DFT results

Na5InCl6 (C2/m); HSE06; computed Eg^dir 4.22 eV; computed band gap with SOC 4.20 eV
C12H8F2N2 (P21/c); HSE06; computed Eg^dir 3.14 eV; computed band gap with SOC 3.10 eV
Ca1 Ga3 La1 O1 S6 (P21); HSE06; computed Eg^dir 3.83 eV; computed band gap with SOC 3.80 eV
(C3H5ON2)(NO3) (Cc); HSE06; computed Eg^dir 5.32 eV; computed band gap with SOC 5.23 eV
C14H19NO2 (P21); HSE06; computed Eg^dir 4.53 eV; computed band gap with SOC 4.50 eV
B3 O9 Rb3 Y2 (Pna21); HSE06; computed Eg^dir 6.01 eV; computed band gap with SOC 5.96 eV
Bi2 O1 Se2 (Cmc21); HSE06; computed Eg^dir 1.69 eV; computed band gap with SOC 0.79 eV; computed direct gap Eg,dir with spin-orbit coupling included 1.09 eV
Cu2 F8 Ti1 (C2/m); r2SCAN+U; computed Eg^dir 2.80 eV
Nb2MoO6 (P2/c); r2SCAN+U; computed Eg^dir 0.68 eV
Ga3 K1 (I-4m2); r2SCAN; computed Eg^dir 0.53 eV
LaGdZr2O7 (Imma); r2SCAN; computed Eg^dir 4.09 eV
C13H12Cl2N4OPb (P-1); HSE06; computed Eg^dir 3.16 eV; computed band gap with SOC 3.14 eV; computed direct gap Eg,dir with spin-orbit coupling included 3.14 eV
Ba1 Be2 Cu1 F8 (C2/m); HSE06; computed Eg^dir 4.80 eV
Ho5 O12 Tc2 (C2/m); HSE06 (remark: 4f levels left out); computed Eg^dir 1.32 eV
K3Li(SeO4)2 (P-3m1); HSE06; computed Eg^dir 5.98 eV; computed band gap with SOC 5.99 eV
C9H10CeNO12 (P-1); HSE06; computed Eg^dir 2.51 eV